Simulation summary

Crystal & Space group & Case & Theory & Remark & Result \\
\hline
a-InGaZnO (In:Ga:Zn = 2:3:1) & - & Zn atom (bonded to 4 O; to 5 O without the defect; 3.56 Å from the defect) at interstitial H (charge -1; as H on metal; nearest metals Zn at 1.6 Å, Ga at 1.7 Å, Ga at 3.2 Å, Ga at 3.5 Å and Zn at 3.6 Å) & LAK on r2SCAN geometries & such values missed their lab check; a learned potential made the glass; usually not the lowest form at this charge & electric quadrupole interaction constant C_Q(⁶⁷Zn) 26.6 MHz \\
the aqueous cleavage of the Si-Si bond of SiH3-SiH3 (a cluster model of silicon) by F⁻ & - & 1 further explicit water, etchant at 1 mol/L, associative path & ωB97M-V/C-PCM//B3LYP-D4 & this method missed its lab check; rough, as its top isn't a saddle; with so few waters the barrier may be far off & free energy of activation ΔG_act (25 °C, max. rise from reactants or any prior minimum) 43.2 kJ mol⁻¹; lg(k/s⁻¹) per bond from Eyring theory at 25 °C and c(etchant) = 1 mol/L 5.2 \\
Mo3Si & Pm-3n & Ni(Mo) & optB86b-vdW on r2SCAN geometries & not checked against measurements & Ni impurity formation energy, referenced to bulk Ni and bulk Mo 1.20 eV \\
m-ZrO2 & - & S(O), charge +3, spin 1/2, on the O site with 3 Zr at a mean 2.09 Å, about C1 symmetry, nucleus: Zr with 6 O at 2.03 to 2.30 Å and 1 S at 2.98 Å, 2.98 Å from the atom with the most spin & DD-PBE0 on HSE06 geometries & this charge is never the stable one; the isotropic part is numerically unsure by about 3 MHz; the isotropic part lacks core polarization & isotropic hyperfine parameter a for zirconium-91 -0.51 MHz \\
H transfer from HCOOH* to iPr-amd* to form HiPr-amd* and HCOO* on Co(0001) & - & HiPr-amd: N,N'-diisopropylacetamidine, iPr-amd: N,N'-diisopropylacetamidinate & rev-vdW-DF2 & this method missed its lab check & E_a relative to separately adsorbed reactants 0.40 eV \\
Si–N bond cleavage in SiF3-NHSi(NH2)3 (silicon nitride cluster model) via acid hydrolysis with aqueous H3O⁺ & - & 3 additional explicit water molecules, 1 M etchant, associative mechanism & ωB97M-V/C-PCM//B3LYP-D4 & this method missed its lab check; ωB97M-V's Si-N barriers are far below those from measured etch rates & free energy of activation ΔG_act (25 °C, max. rise from reactants or any prior minimum) 38.8 kJ mol⁻¹; lg(k/s⁻¹) per bond from Eyring theory at 25 °C and c(etchant) = 1 mol/L 6.0 \\
sapphire (Al2O3) & - & nearest-neighbor C(O)–Cu(i) pair, lowest formation energy configuration for each q & HSE06 & the supercell may bias an open shell's anisotropy; not checked against measurements & lowest eigenvalue of the elastic dipole tensor in charge state 0 (positive for lattice expansion) 19.1 eV; P_2 (q = 0), elastic dipole tensor eigenvalue with P_1 ≤ P_2 ≤ P_3 (positive for expansion) 22.9 eV; P_1 in the 0 charge state (elastic dipole principal values ordered P_1 ≥ P_2 ≥ P_3, positive for dilatation of the crystal) 33.6 eV \\
reaction of water with Ge(OH)3-OSiH3 (SiGe oxide cluster model) that breaks the Ge–O bond in aqueous solution & - & 1 extra explicit H2O, pure water, associative mechanism & LC-ωPBE-D3(BJ)/SMD//B3LYP-D4 & this method missed its lab check; in ωB97M-V/SMD it lies below a neighboring minimum, so is no barrier from that side & first transition-state free energy referenced to the reactants at infinite separation (germanium–oxygen bond formation, 25 °C) 36.4 kJ mol⁻¹ \\